Calculated properties

PBEsol predicts that a (112̄0) slab of AuCuSn₂ (P3̄m1, No. 164) (8.5 Å thick) has a surface formation energy of 0.89 J/m².

LDA (VWN) gives a (001) slab of WMo₂ (Fmmm, No. 69) (6.7 Å thick) (remark: doubtful: it includes the strain energy of another functional's geometry) a surface formation energy of 3.35 J/m².

rev-vdW-DF2 predicts that a (100) slab of TiNbP₂ (Imm2, No. 44) (9.9 Å thick) (remark: doubtful: it includes the strain energy of another functional's geometry) has a surface formation energy of 2.62 J/m².

WC predicts that the (0001) surface of hcp Co (P63/mmc) (10.1 Å film) (remark: doubtful: it includes the strain energy of another functional's geometry) has a surface formation energy of 2.50 J/m². In the lab, Co (β (HCP), P63/mmc) shows a mean surface energy of 2.1 J/m².

PBEsol predicts that the (11-20) surface of Zn2AsI (P3m1) (4.2 Å film) has a surface formation energy of 0.22 J/m².

PET-OMat-S (machine-learned potential) predicts that a (100) slab of PtZnAl₄ (I422, No. 97) (9.2 Å thick) has a surface formation energy of 0.92 J/m².

MACE-MPA-0 (machine-learned potential) gives a (101̄0) slab of wurtzite CdS (14.6 Å thick) a surface formation energy of 0.30 J/m².

MACE-MPA-0 (machine-learned potential) predicts that a (010) slab of BaSeO₃ (P2₁/m, No. 11) (8.5 Å thick) has a surface formation energy of 0.50 J/m².

Buckingham (force field) gives a (100) slab of rutile (TiO₂) (6.9 Å thick) a surface formation energy of 2.09 J/m². In the lab, TiO2 (rutile, P42/mnm) shows a mean surface energy of 2.2 J/m² (surface enthalpy).

WC gives the (10-10) surface of LiIO3 (P63) (14.0 Å film) (remark: doubtful: it includes the strain energy of another functional's geometry) a surface formation energy of 0.61 J/m².

MACE-MPA-0 (machine-learned potential) gives a (112̄0) slab of Ag₃Ge (P6̄m2, No. 187) (4.3 Å thick) a surface formation energy of 0.67 J/m².

PBE predicts that a (112̄0) slab of HfZrN₂ (P6̄m2, No. 187) (7.9 Å thick) has a surface formation energy of 2.46 J/m².

PBEsol predicts that the (010) surface of Ga3AlAs4 (Cm) (4.1 Å film) (remark: doubtful: it includes the strain energy of another functional's geometry) has a surface formation energy of 0.54 J/m².

PBE predicts that a (001) slab of rock-salt ZrN (18.2 Å thick) (remark: doubtful: it includes the strain energy of another functional's geometry) has a surface formation energy of 1.32 J/m².

PBE gives a (001) slab of Te (Pm3̄m, No. 221) (12.8 Å thick) a surface formation energy of 0.14 J/m².

PBE predicts that a (110) slab of white tin (Sn) (8.4 Å thick) has a surface formation energy of 0.51 J/m². When Sn (I41/amd) is measured, the mean surface energy is 0.68 J/m² (solid at melting point).